First-principles data

## Ba2Zn3As2O2 (I4/mmm)
r2SCAN results
bulk modulus: 70 GPa

## Mo4GaSiC2 (No. 187)
r2SCAN results
resistivity times mean free path along worst axis: 24.2 ×10⁻¹⁶ Ω m²